calcium niobium oxide (Ca5NbO6) in #12
functional: DFT (PBEsol)
a: 5.724 Å
length of lattice vector b: 9.901 Å
length of lattice vector c: 5.720 Å
ρ: 4.232 g/cm³
mean distance to the closest neighbouring atom: 2.272 Å
lattice parameter β (conventional cell): 109.5 deg

InAlPSb in Pmm2, -3% biaxial strain in the (001) plane
functional: PBEsol+D3(BJ)
elastic strain energy: 13.63 meV/atom
average in-plane normal stress (+ tensile, − compressive): -2.847 GPa

Bi3Tl3Se2STe3 in #8
functional: DFT (PBEsol)
ρ: 8.141 g/cm³
mean distance to the closest neighbouring atom: 3.004 Å
a: 7.514 Å
length of lattice vector b: 13.01 Å
length of lattice vector c: 7.969 Å
lattice parameter β (conventional cell): 108.3 deg

lanthanum gold indium germanide (LaAuInGe2) in #119
functional: r2SCAN meta-GGA
formation energy: -0.49 eV per atom

intermetallic NbAu2 in #63
functional: BEEF-vdW
D(E) averaged from about 0.2 eV below to about 0.2 eV above EF: 0.549 states/eV per atom

zinc indium telluride (ZnIn2Te4) in #111
functional: DFT (PBEsol)
remark: doubtful
average ε∞: 10.81
static refractive index n(0) averaged over directions: 3.288

PbSi3Ge4 in R3m, -1.5% biaxial strain in the (0001) plane
functional: rev-vdW-DF2
volume: 24.1 Å³/atom

magnesium cadmium zinc sulfide (MgCdZnS3) in #160
functional: r2SCAN meta-GGA
formation energy: -1.14 eV per atom

intermetallic Fe2Zn3 in #164
functional: r2SCAN meta-GGA
ρ: 6.954 g/cm³
mean distance to the closest neighbouring atom: 2.435 Å
a: 4.131 Å
length of lattice vector c: 4.974 Å
average first-shell bond length around the Zn site: 2.691 Å

niobium titanium tin sulfide (Nb2TiSnS8) in #2
functional: rev-vdW-DF2
D(E) averaged from about 0.4 eV below to about 0.4 eV above EF: 0.432 states/eV per atom

barium silver cadmium sulfide (Ba2Ag2Cd2S5) in #12
functional: DFT (PBEsol)
formation energy: -1.05 eV per atom

calcium hafnium nitride (CaHfN2) in #129
functional: B3PW91
theoretical electronic band gap: 3.23 eV

yttrium tungsten oxide (YWO4) in #65, -3% (001) biaxial strain
functional: HSE06 hybrid DFT
D(E) averaged from about 0.2 eV below to about 0.2 eV above EF: 0.359 states/eV per atom
elastic strain energy: 18.75 meV/atom
average in-plane normal stress (+ tensile, − compressive): -8.509 GPa

strontium titanium fluoride (SrTiF6) in #166, -1.5% (0001) biaxial strain
functional: SOGGA
static εr: 18.4

cesium indium sulfide (CsInS2) in #119
functional: DSH
theoretical electronic band gap: 3.51 eV

CdBiSbF8 in Cm, on the lattice of MgBiSbF8
functional: rVV10
remark: without LO-TO splitting
highest Γ-point phonon frequency: 536 cm⁻¹